First-principles data

r²SCAN on r²SCAN+rVV10 geometries run on bare Mo(110), surface Mo atom (bonded to 10 Mo, and to O of the adsorbate; 0.1 Å above the adsorbate-free surface's top heavy atom) beside intact adsorbed COS, coverage 0.89 per nm² (remark: partly dissociated, with a bond stretched by over 18%; at best metastable, as a reacted form is lower) finished: ground-state QTAIM charge of Mo = 0.30 e, Mo Bader charge (core-hole state, incl. hole charge) = -0.13 e